DFT results

Within ωB97M-V (Psi4), the formation of H3Si–Al(OH)–SiH3 from Al(OH) and H3Si–SiH3 by insertion is found to have a ΔE‡ for insertion of 151.60 kJ/mol, a ΔEr of -48.30 kJ/mol and a singlet-triplet energy gap ΔEST of the attacker of 329.43 kJ/mol.
the formation of H3Si–CFCl–SiH3 from CFCl and H3Si–SiH3 by insertion was studied in CCSD(T) at the basis limit, where its ΔE‡ for insertion equals 29.55 kJ/mol, its ΔEr equals -256.92 kJ/mol and its singlet-triplet energy gap ΔEST of the attacker equals 154.64 kJ/mol.